Crystal, Symmetry, Theory, Average distance from the Nb site to its 3 nearest neighbors [angstrom]
C1 N1 Nb4, C2/m, r²SCAN, 2.184